Calculated properties

GGA-PBEsol run on InAlSb2 (R3m), Ge substituting for Al (site 2 of 2), 1 in 8 (remark: doubtful) finished: net magnetic moment of the simulation cell (spin only) = 0.254 μB, maximum local spin moment = 0.037 μB
r²SCAN+D3(BJ) run on tetragonal GeS2 (P42/nmc), In-for-Ge substitution (In_Ge), 1 in 18 (remark: doubtful) finished: net magnetic moment of the simulation cell (spin only) = 1 μB
BLYP+D3(BJ) run on rhombohedral Zn4CdMgS6 (R3), Ga-for-Cd substitution (Ga_Cd), 1 in 4 (remark: doubtful: the moment doesn't fit the electron count, so bands are partly filled on this k-mesh) finished: net magnetic moment of the simulation cell (spin only) = 0.750 μB, maximum local spin moment = 0.225 μB
r²SCAN+rVV10 run on chalcopyrite AlCuSe2, Sc-for-Cu substitution (Sc_Cu), 1 in 8 (remark: doubtful: the moment doesn't fit the electron count, so bands are partly filled on this k-mesh) finished: net magnetic moment of the simulation cell (spin only) = 1.563 μB, maximum local spin moment = 0.762 μB
r²SCAN run on WMoSe2Te2 (P3m1), Bi substituting for Te (site 2 of 4), 1 in 12 (remark: doubtful) finished: net magnetic moment of the simulation cell (spin only) = 0.243 μB, maximum local spin moment = 0.036 μB
HSE run on BiSb2GaSe6, Cd substituting for Ga in a sheet, 1 in 4 (remark: doubtful) finished: net magnetic moment of the simulation cell (spin only) = 0.500 μB, maximum local spin moment = 0.060 μB
GGA-PBEsol run on LuSi2NbO8 (I-4), neutral Lu vacancy, 60-atom cell finished: net magnetic moment of the simulation cell (spin only) = 3 μB, maximum local spin moment = 0.182 μB
r²SCAN+rVV10 run on ε-FeSi (P213), Li-for-Si substitution (Li_Si), 1 in 16 (remark: doubtful: the moment doesn't fit the electron count, so bands are partly filled on this k-mesh) finished: net magnetic moment of the simulation cell (spin only) = 20.07 μB, maximum local spin moment = 1.936 μB
SOGGA run on monoclinic HZn2BO4 (P21), neutral B-site vacancy (V_B), 32-atom cell finished: net magnetic moment of the simulation cell (spin only) = 1 μB, maximum local spin moment = 0.575 μB
r²SCAN run on cubic double perovskite TaAlSr2O6, Gd-for-Ta substitution (Gd_Ta), 1 in 4 finished: net magnetic moment of the simulation cell (spin only) = 5 μB, maximum local spin moment = 6.548 μB
GGA-PBEsol run on tetragonal TiSn2O4 (P42/mbc), Fe-for-Ti substitution (Fe_Ti), 1 in 4 (remark: doubtful: the moment doesn't fit the electron count, so bands are partly filled on this k-mesh) finished: net magnetic moment of the simulation cell (spin only) = 4.274 μB, maximum local spin moment = 3.302 μB
LDA run on monoclinic TlKS3 (Cc), N-for-S substitution (N_S) (next to 2 S), 1 in 18 finished: net magnetic moment of the simulation cell (spin only) = 1 μB, maximum local spin moment = 0.315 μB
r²SCAN+rVV10 run on tetragonal Al6NiRu5 (P4/mmm), Fe-for-Ru substitution (Fe_Ru) (site 3 of 3), 1 in 20 (remark: doubtful) finished: net magnetic moment of the simulation cell (spin only) = 2.893 μB
vdW-DF run on orthorhombic CuPdMgO4 (Imma), neutral Pd-site vacancy (V_Pd), 28-atom cell (remark: doubtful: the moment doesn't fit the electron count, so bands are partly filled on this k-mesh) finished: net magnetic moment of the simulation cell (spin only) = 7.464 μB, maximum local spin moment = 0.802 μB
TASK run on cubic MgTe (F-43m), Hf-for-Mg substitution (Hf_Mg), 1 in 16 finished: net magnetic moment of the simulation cell (spin only) = 1.988 μB, maximum local spin moment = 1.343 μB
HSE run on HgZn4S4Se (Cm), neutral Zn vacancy (site 4 of 4), 30-atom cell (remark: doubtful) finished: net magnetic moment of the simulation cell (spin only) = 0.500 μB, maximum local spin moment = 0.089 μB